Calculated properties

We ran HSE06 on r2SCAN geometries on an O atom (bonded to 2 Ga and 1 Zn at 1.84 to 1.95 Å) in amorphous InGaZnO4 (cooled at 270 K/ps) (defect-free, quenched sample 1) (remark: such values missed their lab check; a learned potential made the glass) and found that its C_Q(¹⁷O) is 4.33 MHz.